Computed values

With r²SCAN, we obtain for LaLu15O16Se8(40-1) surface in Cm, No. 8 a surface energy of 0.73 J/m2.
Calculations on lanthanum disilicate in C2/m, No. 12 with HSE06 yield a calculated band gap of 6.25 eV.
With r²SCAN, we obtain for the (11-20) surface of ErBiO3 in R3c (remark: on (11−20), with the saddle 1.12 eV below the gas) a barrier to splitting gaseous H2O in r2SCAN of 0.00 eV.
Calculations on Sc6Co2Al in Immm with r²SCAN yield a volume of 19.6 Å³/atom.